Ta2Nb4C3 (C2/m) (C2/m order with 39% unlike pairs) was studied in GGA-PBE (remark: doubtful: it includes the strain energy of another functional's geometry), where its energy relative to the C2/m order with 50% unlike pairs equals 0.819 meV/atom.
Within rSCAN, Hf<sub>3</sub>CN<sub>2</sub> (C2/m, monoclinic) (44% unlike-species pairs, C2/m ordering) (remark: doubtful: it includes the strain energy of another functional's geometry) is found to have an energy relative to the C2/m order with 50% unlike pairs of -2.087 meV/atom.
the aluminum scandium nitride AlSc<sub>2</sub>N<sub>3</sub> (C2/m, monoclinic) (44% unlike-species pairs, C2/m ordering) was studied in GGA-PBE, where its energy relative to the C2/m order with 50% unlike pairs equals -25.21 meV/atom.
Within WC, ZrTa2C3 (C2/m) (remark: doubtful: it includes the strain energy of another functional's geometry) is found to have an energy relative to the C2/m order with 50% unlike pairs of -12.72 meV/atom.
the hafnium tantalum carbide Hf<sub>2</sub>TaC<sub>3</sub> (C2/m, monoclinic) (44% unlike-species pairs, C2/m ordering) was studied in r2SCAN+rVV10 (remark: doubtful: it includes the strain energy of another functional's geometry), where its energy relative to the C2/m order with 50% unlike pairs equals -7.249 meV/atom.
Within SevenNet-l3i5 (machine-learned potential), the hafnium zirconium nitride HfZrN<sub>2</sub> (C2/m, monoclinic) (58% unlike-species pairs, C2/m ordering) is found to have an energy relative to the C2/m order with 50% unlike pairs of -0.641 meV/atom.
Within PET-OMat-S (machine-learned potential), Hf3Nb3C2N4 (C2/m) (C2/m order with 33% unlike pairs) is found to have an energy relative to the C2/m order with 50% unlike pairs of -1.198 meV/atom.
Pt3S2Se4 (C2/m) (C2/m order with 39% unlike pairs) was studied in PET-OMAD-S (machine-learned potential) (remark: doubtful: it includes the strain energy of another functional's geometry), where its energy relative to the C2/m order with 50% unlike pairs equals -0.825 meV/atom.